DFT results

crystal; space group; method; result
LuVNO; P4/mmm; PET-OMat-S (machine-learned potential); "shear modulus (Hill average) 113.2 GPa; Young's modulus (Hill average) 273.9 GPa; Poisson's ratio (Hill average) 0.210; longitudinal speed of sound in a polycrystal 5.934 km/s; transverse speed of sound in a polycrystal 3.597 km/s; elastic Debye temperature 515.0 K"
CdHgZn2Te2Se2; P1; MACE-MPA-0 (machine-learned potential); "shear modulus (Hill average) 17.19 GPa; Young's modulus (Hill average) 45.43 GPa; Poisson's ratio (Hill average) 0.322; longitudinal speed of sound in a polycrystal 3.311 km/s; transverse speed of sound in a polycrystal 1.698 km/s; elastic Debye temperature 182.6 K"
ScCu3O6; Cmmm; SevenNet-0 (machine-learned potential); "shear modulus (Hill average) 28.49 GPa; Young's modulus (Hill average) 80.97 GPa; Poisson's ratio (Hill average) 0.421; longitudinal speed of sound in a polycrystal 6.298 km/s; transverse speed of sound in a polycrystal 2.325 km/s; elastic Debye temperature 359.5 K"
NbCu3Al2; P63/mmc; SevenNet-0 (machine-learned potential); "shear modulus (Hill average) 16.42 GPa; Young's modulus (Hill average) 47.42 GPa; elastic constant C11 191.5 GPa; elastic constant C12 137.9 GPa; elastic constant C13 108.6 GPa; elastic constant C33 173.4 GPa"